We ran GGA-PBEsol on CuHf<sub>2</sub>H<sub>2</sub> (space group No. 139) (lattice parameters set to Hf<sub>2</sub>PdH<sub>2</sub> values) and found that its bulk resistivity × MFP, c direction is 12.69 10⁻¹⁶ Ω m².
When LaIn2Al2 (space group I4/mmm) is calculated with GGA-PBEsol, the bulk resistivity × MFP, c direction is 11.75 10⁻¹⁶ Ω m².
We ran GGA-PBEsol on AuMoV<sub>2</sub> (space group No. 123) (remark: doubtful) and found that its bulk resistivity × MFP, c direction is 7.573 10⁻¹⁶ Ω m².
We ran r2SCAN meta-GGA on Zn<sub>4</sub>YAl (space group No. 191) and found that its bulk resistivity × MFP, c direction is 14.23 10⁻¹⁶ Ω m².
We ran GGA-PBEsol on ordered Ba<sub>0.5</sub>Ca<sub>0.5</sub> (space group No. 164) and found that its bulk resistivity × MFP, c direction is 23.88 10⁻¹⁶ Ω m².
We ran GGA-PBEsol on Al<sub>3</sub>Ir<sub>2</sub>Sc (space group No. 191) (lattice parameters set to YIr<sub>2</sub>Al<sub>3</sub> values) and found that its bulk resistivity × MFP, c direction is 8.510 10⁻¹⁶ Ω m².
We ran GGA-PBEsol on Ta<sub>3</sub>C<sub>2</sub> (space group No. 164) and found that its bulk resistivity × MFP, c direction is 16.33 10⁻¹⁶ Ω m².
We ran r2SCAN meta-GGA on Ir<sub>2</sub>MoTiY (space group No. 119) and found that its bulk resistivity × MFP, c direction is 18.97 10⁻¹⁶ Ω m².
When Al<sub>2</sub>Co<sub>3</sub>Cd (space group No. 123) is calculated with r2SCAN meta-GGA, the bulk resistivity × MFP, c direction is 22.88 10⁻¹⁶ Ω m².
We ran r2SCAN meta-GGA on NbGa3 (space group I4/mmm) and found that its bulk resistivity × MFP, c direction is 42.94 10⁻¹⁶ Ω m².
We ran r2SCAN meta-GGA on Al<sub>3</sub>PdCa<sub>2</sub> (space group No. 166) and found that its bulk resistivity × MFP, c direction is 14.93 10⁻¹⁶ Ω m².
When PtRh<sub>2</sub>Cu<sub>3</sub> (space group No. 156) is calculated with r2SCAN meta-GGA, the bulk resistivity × MFP, c direction is 10.51 10⁻¹⁶ Ω m².
When Zn<sub>3</sub>La<sub>2</sub>Ba (space group No. 123) is calculated with r2SCAN meta-GGA, the bulk resistivity × MFP, c direction is 25.29 10⁻¹⁶ Ω m².
We ran r2SCAN meta-GGA on LaSiAl<sub>3</sub> (space group No. 107) (lattice parameters set to LaGaAl<sub>3</sub> values) and found that its bulk resistivity × MFP, c direction is 12.62 10⁻¹⁶ Ω m².
We ran r2SCAN meta-GGA on AgPt<sub>2</sub>Mg<sub>3</sub> (space group No. 123) and found that its bulk resistivity × MFP, c direction is 10.55 10⁻¹⁶ Ω m².
When RuKO<sub>3</sub> (space group No. 123) is calculated with GGA-PBEsol, the bulk resistivity × MFP, c direction is 7.619 10⁻¹⁶ Ω m².